## Al$_{2}$Zn$_{2}$Pd$_{3}$ (R$\bar{3}$m, no. 166)
MACE-MPA-0 (machine-learned potential) results
remark: without LO-TO splitting
highest-frequency Γ mode without LO–TO splitting: 285 cm⁻¹

## H$_{3}$OBr (R3m, no. 160), nitrogen substitutional on oxygen ($\mathrm{N_{O}}$), substituted fraction x = 1/9
CAM-B3LYP results
theoretical HOMO-LUMO gap: 4.393 eV
total magnetization of the cell: 1 μ_B